Simulation summary

CsGaSnTe3 [Cmcm] was studied in r²SCAN+rVV10, where its states at the Fermi level per eV per atom of its element (Ga 4s) equals 0.035, its states at the Fermi level per eV per atom of its element (Ga 4p) equals 0.017, its states at the Fermi level per eV per atom of its element (Sn 5s) equals 0.067, its states at the Fermi level per eV per atom of its element (Sn 5p) equals 0.038, its states at the Fermi level per eV per atom of its element (Te 5s) equals 0.00 and its states at the Fermi level per eV per atom of its element (Te 5p) equals 0.056. Within r²SCAN+rVV10, Y6CrSb2 [#189] is found to have a states at the Fermi level per eV per atom of its element (Y 4d) of 0.64, a states at the Fermi level per eV per atom of its element (Cr 3d) of 0.32, a states at the Fermi level per eV per atom of its element (Sb 5s) of 0.006 and a states at the Fermi level per eV per atom of its element (Sb 5p) of 0.063. Within DFT (r2SCAN), Hf4AuZnN2 [P-6m2] is found to have a states at the Fermi level per eV per atom of its element (Hf 5d) of 0.64, a states at the Fermi level per eV per atom of its element (Au 5d) of 0.10, a states at the Fermi level per eV per atom of its element (Zn 3d) of 0.031 and a states at the Fermi level per eV per atom of its element (N 2p) of 0.088. Within DFT (r2SCAN), ScMgAuIn [F-43m] is found to have a states at the Fermi level per eV per atom of its element (Sc 3d) of 0.55, a states at the Fermi level per eV per atom of its element (Au 5d) of 0.079, a states at the Fermi level per eV per atom of its element (In 5s) of 0.027 and a states at the Fermi level per eV per atom of its element (In 5p) of 0.34.